{"formula": "ordered W0.5Mo0.5S2", "case": "freestanding sheet, ε_biax = -1.5% in plane", "xc": "GFN1-xTB (tight binding)", "m_h* (harmonic average over directions) [m0]": 0.829, "strain energy [meV atom⁻¹]": 5.352, "mean in-plane 2D stress (positive = tensile) [N/m]": -1.952}
{"formula": "β-tridymite SiO2", "sg": "P63/mmc", "case": "-1.6% (10-10) biaxial strain", "xc": "PBE", "remark": "doubtful", "m_h* (harmonic average over directions) [m0]": 1.534}